First-principles data

| crystal | system | functional | remark | Ni 2p3/2 BE shift from the substrate signal [eV] |
|---|---|---|---|---|
| bare NiSi(010), in the setting Pnma, whose b is the shortest axis | surface Ni atom (bonded to 5 Si, and to 2 C of the adsorbate; 0.1 Å above the adsorbate-free surface's top heavy atom) beside reacted Pt(MeCp)Me3 (split into C2H6Pt (on Ni and Si), C6H7 (on Ni and Si) and CH3 (on Si)), coverage 0.89 per nm² | PBEsol ΔSCF on r2SCAN+rVV10 geometries | its lab check passed, but had no case like this; the thin slab distorts; the surface is metastable, as it has a lower form; other products may be lower | -0.84 |